First-principles data

Zr substituting for one Cu atom at a depth of 2.1 Å in Cu(111)
functional: r²SCAN+rVV10 on rescaled rev-vdW-DF2 geometries
remark: the same calculation in rev-vdW-DF2 missed its lab check on pure metals
substitution energy (Zr taken from solid Zr, Cu returned to solid Cu): 0.55 eV
segregation energy (from the like site 4.1 Å deep, negative if this site is favored): -0.16 eV

acacH* → acac* + H* on Co/Si-terminated CoSi$_2$(110), Hacac: acetylacetone (enol), acac: acetylacetonate
functional: rev-vdW-DF2
O-H distance in the transition state (breaking bond): 1.30 Å
magnitude of the transition state's imaginary frequency (rigid slab): 1359 cm-1
net Bader charge on the adsorbate in the transition state: -1.98 e
zero-point correction to the forward barrier: -0.16 eV

reactant complex of the gas-phase ligand exchange Cu(hfac)(cod) + AlH3 → CuH(cod) + AlH2(hfac), singlet; cod: 1,5-cyclooctadiene, hfac: hexafluoroacetylacetonate
functional: r²SCAN-D4//ωB97X-D3(BJ)
remark: not checked against measurements
enthalpy at 298 K relative to the separated reactants: -60.6 kJ/mol

CuAu-type In$_{0.5}$Ga$_{0.5}$As, rhenium substitutional on gallium, spin-polarized, total moment 1 μB at charge state +1 and 0 μB at charge state 0
functional: DD-r²SCAN + one-dimensional multiphonon theory with HSE06 coupling
remark: other routes probably dominate; such values missed their lab check badly, and real capture can be far faster
direct multiphonon capture cross-section at 300 K (electron capture at charge +1): 1.2e-20 cm²
direct multiphonon capture cross-section at 300 K (hole capture at charge 0): 1.4e-23 cm²

AlTi (P4/mmm), L1₀, uniaxial tension along [101], other stresses relaxed
functional: DFT (r2SCAN)
remark: run without spin, though a magnetic state lies lower at the highest stress
shortest Ti-Al distance (among the unstrained crystal's neighbours, at the highest stress): 2.85 Å
longest Ti-Al distance (among the unstrained crystal's neighbours, at the highest stress): 3.23 Å
shortest Ti-Ti distance (among the unstrained crystal's neighbours, at the highest stress): 2.8 Å
longest Ti-Ti distance (among the unstrained crystal's neighbours, at the highest stress): 2.80 Å
shortest Al-Al distance (among the unstrained crystal's neighbours, at the highest stress): 2.8 Å
longest Al-Al distance (among the unstrained crystal's neighbours, at the highest stress): 2.80 Å

atomic F on the Ni-terminated δ-Ni2Si(100) surface, lattice setting b < a < c, 1.9 × 10¹⁴ F atoms/cm², preferred site
functional: BEEF-vdW on rescaled rev-vdW-DF2 geometries
remark: the same calculation in rev-vdW-DF2 missed its lab check on pure metals; the clean slab may be magnetic
adsorption energy (F taken from gaseous HF minus ½ H2, negative if exothermic): -0.85 eV

Ru (P6$_3$/mmc), Ar randomly substituted for Ru, 3.1 for every 100 atomic sites of the perfect crystal
functional: DFT-PBEsol
density: 12.3 g/cm³
volume change from the perfect crystal with as many sites (uncertain by 0.5 points or more): 1.5 %

gallium vacancy near the heterointerface of pseudomorphic Al$_{0.25}$Ga$_{0.75}$N grown on GaN(0001), depth 4.2 Å in Al$_{0.25}$Ga$_{0.75}$N from interface 1, GaN Ga-face (0001) contacting Al$_{0.25}$Ga$_{0.75}$N, bonded to 4 N
functional: DFT (r2SCAN)
remark: one site in one model; the same calculation in HSE06 missed its lab check
effective correlation energy U (charge -1): 0.37 eV
effective correlation energy U (charge -2): 0.38 eV

rutile SnO$_2$ (P4$_2$/mnm), cobalt substitutional on tin, most favourable atomic arrangement for each defect charge
functional: DD-r²SCAN
remark: not checked against measurements
transition level above valence band (0/-1): 1.33 eV
pressure coefficient of the transition level's height above the valence band (0/-1): 40 meV/GPa
pressure coefficient of the transition level's depth below the conduction band (0/-1): 14 meV/GPa

Ge(100)-(2×1), with one I on each dimer atom, etch step (*Ge)2(*GeI)GeI + F2(g) → (*Ge)2GeIF + *GeIF (F2 breaking the Ge-Ge dimer bond), 1.28 nm² cell
functional: r²SCAN+rVV10
change in the cell's outward dipole (after the step, with any gaseous product gone, from the surface before the step): 0.01 e Å

ordered Hf$_{0.5}$Zr$_{0.5}$O$_2$ (Pc), complex of a zirconium-site vacancy and a tantalum substitutional on hafnium, chemically ordered alloy, most stable configuration at every charge state
functional: DFT (r2SCAN)
remark: its two charges lie on unlike sites or axes; not checked against measurements
transition level above valence band (-1/-3): 0.95 eV
pressure coefficient of the transition level's height above the valence band (-1/-3): 15 meV/GPa
pressure coefficient of the transition level's depth below the conduction band (-1/-3): -2 meV/GPa

(101)-oriented α-cristobalite SiO$_2$ with a single-silanol surface concentration of 4.9 × 10¹⁴ cm⁻², O atom (in C10H10O3Sc; bonded to 2 O) of the adsorbed product of the step O-Sc(C5H5)2* + O3 → O-Sc(C5H5)(C5H5O3)* (earlier: ScCp3 binds at O-H and loses Cp as CpH), adsorbate coverage of 0.61 per nm²
functional: PBEsol ΔSCF on r²SCAN+rVV10 geometries
remark: not checked against measurements; the product may have lower forms; less sure, as electrons probably drifted into a level that the hole pulls down
core-level O 1s binding-energy shift (relative to O bonded to 2 O in gaseous O3): -7.70 eV

the aqueous cleavage of the Si-N bond of Si(NH2)(OH)2-NH2 (a cluster model of silicon nitride) by water (helped by NH3), 3 further explicit waters, etchant at 1 mol/L, associative path
functional: PBE0-D3(BJ)/SMD//B3LYP-D4
remark: this method missed its lab check; the change with temperature is unreliable; ωB97M-V's Si-N barriers are far below those from measured etch rates
log10 of the Eyring rate per bond in s⁻¹ (80 °C, 1 mol/L of etchant): 4.0

clean Rh(111), ordered monolayer of the alkyne C8H6 (R-C≡CH → RCC* + ½ H2, R = phenyl), Γ = 3.22 molecules nm⁻², 1/cell
functional: rev-vdW-DF2
mean number of bonds to the surface: 5 per molecule
mean bond length from the molecule's C to the surface's Rh: 2.06 Å

Mg3CdTe4 (P-43m), B on Cd's site, an ordered alloy
functional: DD-RSH-CAM
distance from the B atom to its nearest neighbour, Te (charge +1): 2.34 Å
displacement of the B atom from the lattice site (charge +1): 0.03 Å
distance from the B atom to its nearest neighbour, Te (charge -1): 2.40 Å
displacement of the B atom from the lattice site (charge -1): 1.67 Å

ligand-exchange pathway from NiCl$_2$ + In(CH$_3$)$_3$ to Ni(CH$_3$)Cl + In(CH$_3$)$_2$Cl in the gas phase
functional: ωB97X-D3(BJ)
Ni-C distance (new bond in the first product): 1.92 Å
Ni-C Mayer bond order (new bond in the first product): 1.07
Hirshfeld charge on the Ni in the first product: 0.45 e
In-Cl distance (new bond in the second product): 2.36 Å
In-Cl Mayer bond order (new bond in the second product): 0.92
Hirshfeld charge on the In in the second product: 0.62 e

amorphous Si$_3$N$_4$ with surface concentrations [F] = 4.3 nm⁻² and [NH] = 4.3 nm⁻², etch step (*N)2(*NH)SiF + HF(g) → (*N)(*NH)SiF2 + *NH (HF breaking the Si-N back bond (to *N)), reacting Si: initial d(Si-F) = 1.59 Å, d(Si-N) = 1.69, 1.80, 1.84 Å, 1.80 Å bond broken, 1.16 nm² supercell
functional: RPBE//r²SCAN+rVV10
remark: not checked against measurements; one patch of a glass that a learned potential made; one site of one small amorphous model; the surface is metastable, as it has a lower form
adsorption energy before reaction (negative if bound): -0.25 eV
reaction energy (from the separated reactants to the product, at the best site found): -1.71 eV

bare anatase TiO2(101), In atom (bonded to 3 C, and to O of the surface) of intact adsorbed InMe3, coverage 0.86 per nm²
functional: PBEsol ΔSCF on r²SCAN+rVV10 geometries
remark: not checked against measurements
core-level In 3d5/2 binding-energy shift (relative to In bonded to 3 C in gaseous InMe3): -1.56 eV

bare 4H-SiC(11-20), surface C atom (bonded to 3 Si, and to Si of the adsorbate; 0.1 Å above the adsorbate-free surface's top heavy atom) beside reacted SiCl4 (split into Cl3Si (on C and Si) and Cl (on Si)), coverage 0.93 per nm²
functional: r²SCAN+rVV10
remark: other products may be lower
shortest bond length C-Si: 1.86 Å
longest bond length C-Si: 1.98 Å
bond length C-Si (to the adsorbate): 1.83 Å

diamond(111), with one H on each top C atom, after adsorbing 1.1 HF per nm², lateral cell area of 0.88 nm²
functional: r²SCAN+rVV10
remark: a rebuilt layer, which a real surface needn't reach; from a provisional projection; this coverage is unstable against its neighbours, or a lower structure was missed
mean H-C ICOHP (added H bonded to 1 C): -10.28 eV
mean H-C bond order ICOBI (added H bonded to 1 C): 0.85

oxygen vacancy near the interface of nitridation-treated SiO$_2$ on the polar surfaces of 4H-SiC, in a-SiO$_2$ at a distance of 2.0 Å from interface 1, where the 4H-SiC (0001) Si face meets nitrided SiO$_2$, position coordinated to 2 Si
functional: TASK
remark: one site in one model; shallow levels aren't counted; the carrier is trapped on other atoms nearby; its rebonding leaves an atom further out short of a bond
stable charge with the Fermi level at the CBM of 4H-SiC: 0.00 e

alpha-Al$_2$O$_3$, platinum at an interstitial site, charge +1, spin 1/2, about C1 symmetry, nucleus: O with 3 Al at 1.84 to 2.06 Å and 1 Pt at 2.05 Å, 2.05 Å from the atom with the most spin
functional: hybrid DFT (HSE06)
net p spin on the atom (in its PAW sphere): 0.074 electrons

GaN:Mn (P63mc, [Mn] = 1.2×10²¹ cm⁻³, 2.78% of Ga sites), neutral impurities periodically arranged on sites of 3m symmetry, undoped crystal's r2SCAN cell dimensions, no spin-orbit interaction
functional: LAK on r²SCAN geometries
remark: not checked against measurements
theoretical mean energy of the majority-spin impurity band in the gap (above the valence band edge): 1.07 eV
theoretical bottom of the majority-spin impurity band in the gap (above the valence band edge): 0.85 eV
theoretical top of the majority-spin impurity band in the gap (above the valence band edge): 1.34 eV
filling of the majority-spin impurity band in the gap: 67 %
share on Mn of the majority-spin impurity band in the gap: 54 %
share on Mn's neighbors of the majority-spin impurity band in the gap: 28 %

reaction Ni(iPr-dad)2(g) + SiCl4(g) + 8 H2(g) → NiSi(s) + 4 CH3CHCH2(g) + 2 C2H4(g) + 4 HCl(g) + 4 NH3(g), iPr-dad: 1,4-diisopropyl-1,4-diazabutadiene
functional: rev-vdW-DF2
remark: this method missed its lab check, putting depositions too far uphill
electronic reaction energy: 2.23 eV
reaction free energy with each gas at 1 bar (200 °C): -1.62 eV
reaction free energy with each gas at 1 bar (300 °C): -2.55 eV
reaction free energy with each gas at 1 bar (400 °C): -3.44 eV